Computed values

Formula	Space group	System	Theory	Remark	Result
hexagonal S1 V1	P-6m2	(11-20) slab, slab thickness = 6.2 Å	DFT (LDA)	-	WF 4.30 eV
tetragonal Ir1 Mg5 Pd4	P4/mmm	Ir-site Ni, substituted fraction x = 1/4	DFT-r2SCAN	-	substitutional energy 0.45 eV
orthorhombic B2 Ru1	Pmmn	Ru-site In, substituted fraction x = 1/8	DFT-r2SCAN	-	D(E) averaged from about 0.4 eV below to about 0.4 eV above E_F 0.278 states/eV per atom
orthorhombic Cu1 Mn1 Pt3	Cmcm	(010) slab, slab thickness = 9.2 Å	HSE12s	not the ground state	calculated band gap E_g 0.00 eV
monoclinic Li2 Nb1 O3	C2/m	(010) slab, slab thickness = 4.4 Å	r2SCAN+D3(BJ)-ATM	-	surface formation energy 2.09 J/m^2
antifluorite Mg2C	-	Mg-site Y, substituted fraction x = 1/32	DFT-HSE06	doubtful: a missing or small moment may come from starting with too little spin, or none	calculated widest gap in the density of states around E_F 1.399 eV; total spin magnetic moment of the cell 0.000 μ_B; largest on-site spin moment 0.000 μ_B
rhombohedral Cu3 Ir2	R-3m	(10-11) slab, slab thickness = 6.9 Å	DFT-r2SCAN	-	WF 4.90 eV
CaYAgS3	P21/m	(010) surface, 7.8 Å film	DFT (LDA)	-	EA 3.78 eV
CoPt4Zn	P4/mmm	(110) surface, 3.9 Å film	PET-OMat-S (machine-learned potential)	-	surface formation energy 1.87 J/m^2
hexagonal Al2 Ca1 Si2	P6_3/mmc	Si-site Pb, substituted fraction x = 1/12	DFT-r2SCAN	-	substitutional energy 0.75 eV
Ti2Ge	P4/nmm	neutral H interstitial, 24-atom cell, Ti-rich	LAK	doubtful: it includes the strain energy of another functional's geometry	formation energy -0.53 eV
Y3AuZn2	P4/mmm	(110) surface, 10.0 Å film	WC	-	WF 2.79 eV
tetragonal As2 Mn1 Pd1 Sr1	I-4m2	(100) slab, slab thickness = 8.3 Å	optB86b-vdW	-	D(E) averaged from about 0.2 eV below to about 0.2 eV above E_F 0.549 states/eV per atom; spin polarization around the Fermi energy -3.94 %; largest on-site spin moment 2.571 μ_B
monoclinic Al1 Ga3 In1 P5	Cm	(010) slab, slab thickness = 7.8 Å	MS-B86bl	doubtful: it includes the strain energy of another functional's geometry	surface formation energy 0.70 J/m^2
Eu2H3Cl	P-3m1	-	DFT-HSE06	-	calculated widest gap in the density of states around E_F 1.435 eV; calculated gap between the highest occupied and lowest unoccupied levels 1.435 eV; largest on-site spin moment 6.811 μ_B
Ti2Sn	P63/mmc	Pd substituting for Sn, 8.33% Pd	DFT-r2SCAN	-	D(E) averaged from about 0.4 eV below to about 0.4 eV above E_F 0.905 states/eV per atom